Calculated properties

| compound | symmetry | theory | calculated band gap E<sub>g</sub> [eV] |
|---|---|---|---|
| Zn<sub>2</sub>CdMgTe<sub>4</sub> | P3m1, trigonal | LDA | 0.77 |